Within LAK, the point defect Sn_Al (site 3 of 5) in AgAl₄ (space group P6̄m2) (1 out of 32) is found to have a density of states within about 0.4 eV of the Fermi energy of 0.353 states/eV per atom. the (010) ordered Cd₀.₇₅Hg₀.₂₅Te surface (space group Cm) (6.9-Å-thick slab) was studied in DFT (LDA) (remark: doubtful: it includes the strain energy of another functional's geometry), where its surface energy per unit area equals 0.4 J/m². Within WC, the (101̄0) hexagonal close-packed iridium surface (9.4-Å-thick slab) (remark: doubtful: it includes the strain energy of another functional's geometry) is found to have a surface energy per unit area of 2.6 J/m². zirconium molybdate (space group P3̄m1) was studied in r²SCAN+D3(BJ), where its harmonic average of the effective mass of holes over crystal directions equals 2.854 m_0. Within DFT (r2SCAN), a neutral Si-on-Zr antisite (site 1 of 2) in Zr2GeSiO8 (space group I-4) (24-atom cell, from the pure elements) (remark: doubtful: it includes the strain energy of another functional's geometry) is found to have an E_form of 7.3 eV. ordered Mo₀.₅W₀.₅O₃ (space group P1̄) was studied in PET-OMat-S (machine-learned potential) (remark: doubtful), where its ΔH_mix relative to WO₃ (P21/c) and MoO₃ (P21/c) equals 21.86 meV per atom. PtCu₅ (space group P3̄m1) was studied in EAM (force field), where its elastic modulus C44 equals 37.61 GPa and its Poisson's ratio (Voigt–Reuss–Hill average) equals 0.364. the (100) ordered Mg₀.₅Zn₀.₅ surface (space group Pmmn) (7.8-Å-thick slab) was studied in DFT-PBE, where its workfunction equals 3.5 eV. the (100) magnesium metasilicate surface (space group C2/m) (20.7-Å-thick slab) was studied in PBE+D3(BJ) (remark: doubtful: it includes the strain energy of another functional's geometry), where its surface energy per unit area equals 1.3 J/m². the (110) Na₂HgO₂ surface (space group I4/mmm) (9.8-Å-thick slab) was studied in DFT-PBEsol (remark: doubtful: it includes the strain energy of another functional's geometry), where its surface energy per unit area equals 0.3 J/m². The point defect V_Ga× (site 1 of 3) in Ga₃Al₃N₅P (space group P3m1) (36-atom supercell, referenced to the pure elements) was studied in SCAN (remark: doubtful: it includes the strain energy of another functional's geometry), where its E_form equals 4.4 eV. the (110) antifluorite rubidium selenide surface (11.5-Å-thick slab) was studied in PBE+D3, where its calculated bandgap energy equals 1.6 eV. Within PBE0@PBE, an ultrathin sheet of δ-gallium selenide (space group P6₃mc) (layer number N = 1) is found to have an electron affinity χ of 3.0 eV. As measured, GaSe (phase not stated) has an electron affinity of 3.35 eV. Within DFT-PBE, the point defect Li_Na in NaNbS₂ (space group P6₃/mmc) (1 out of 8) is found to have an energy of substitution of -0.2 eV. The point defect Mgᵢ× in LiMgVO₄ (space group Cmcm) (supercell of 28 atoms) was studied in DFT-PBE, where its max. displacement of host atoms equals 1.727 angstrom. the (112̄0) CoPt surface (space group R3̄m) (8.0-Å-thick slab) was studied in DFT (LDA), where its total magnetic moment per atom equals 1.1 μ_B/atom. Within PET-OMat-S (machine-learned potential), Mg₂Cd₃ZnTe₆ (space group C222) is found to have a formation energy from the elements of -0.6 eV per atom. PtPd₂Hg (space group C2/m) was studied in MACE-MPA-0 (machine-learned potential), where its volume per atom equals 17 Å3/atom. Within GLLB-SC, ordered CdS₀.₅Te₀.₅ (space group P4̄m2) is found to have a calculated bandgap energy of 1.3 eV. the (001) B1 sodium hydride surface (7.2-Å-thick slab) was studied in DFT-PBEsol, where its electron affinity χ equals 0.9 eV. Within DFT-PBE, titanium (space group Cmmm) ((101̄0) biaxial strain, ε_∥ = +3%) is found to have a cell parameter a of 4.717 angstrom, a cell length b of 7.778 angstrom and a lattice parameter c of 2.916 angstrom. Within PW91, the (110) B2 HfCo surface (11.2-Å-thick slab) (remark: doubtful: it includes the strain energy of another functional's geometry) is found to have a surface energy per unit area of 1.8 J/m². Within PBE+D3(BJ), the (010) GeSi₂N₄ surface (space group P2₁/m) (7.4-Å-thick slab) is found to have an electron affinity χ of 4.8 eV. Within PBE0, ZrHfSiO₆ (space group P2) is found to have a calculated bandgap energy of 7.0 eV. The point defect Al_Hg in Zn₂HgSeTe₂ (space group I4̄m2) (1 out of 5) was studied in DFT-PBEsol, where its cell parameter a equals 4.286 angstrom, its mean dopant–neighbour distance over the 4 closest atoms equals 2.645 angstrom and its atomic volume change ΔΩ/Ω_0 equals -0.179 %. Within DFT-PBEsol, ordered InP₀.₇₅As₀.₂₅ (space group Cm) is found to have a volume per atom of 26 Å3/atom. Within AM05, the (100) polar orthorhombic zirconia surface (8.0-Å-thick slab) is found to have an electron affinity χ of 3.2 eV. In experiments on ZrO2 (phase not stated), the electron affinity is 2.4 eV. Within DFT-PBEsol, LaCu₂Ge₂ (space group I4/mmm) is found to have a density of states within about 0.4 eV of the Fermi energy of 0.266 states/eV per atom. Within DFT-PBEsol, TaCr4NbC6 (space group Pmmm) is found to have a ρ of 8.219 g cm⁻³, an average nearest-neighbor distance of 2.060 angstrom, a cell parameter a of 2.996 angstrom, a cell length b of 4.251 angstrom, a lattice parameter c of 8.786 angstrom and an average distance from Ta to its 6 nearest neighbors of 2.152 angstrom. Within RPBE, the point defect Se_P (next to 6 Os and 3 Zr) in ZrOsP (space group P31m) (1 out of 9) (remark: doubtful: it includes the strain energy of another functional's geometry) is found to have an energy of substitution of 2.0 eV. The (11-20) surface of hexagonal-diamond Ge (space group P63/mmc) (6.1 Å film, hydrogen-capped) was studied in DFT (r2SCAN), where its valence band maximum below the vacuum level equals 5.1 eV. Within DFT-PBE, CaGa₂GeTe (space group P6₃mc) (remark: without LO-TO splitting) is found to have a maximum zone-center phonon frequency (no LO-TO splitting) of 236 cm-1.